DFT results

Compound  System  Method  Magnetic moment enclosed by the atom-centred spheres of the WCl at a simulation time of 175.95 fs [μ_B]  Magnetic moment enclosed by the atom-centred spheres of the WCl at a simulation time of 242.75 fs [μ_B]  Magnetic moment enclosed by the atom-centred spheres of the WCl at a simulation time of 349.92 fs [μ_B]
initially clean W(110) with 1.2 Cl atoms added per nm²  recoil ejection of WCl from the surface, outward normal recoil on the WCl moiety as a whole, bridging ligands shared with neighbours included, surface coordination 10 W-W/2 Cl-W, W 1.91 Å down from the highest atom, 0.85 nm² surface cell, 0 K, 11.95 eV, one trajectory  r2SCAN molecular dynamics  3.57  3.88  3.91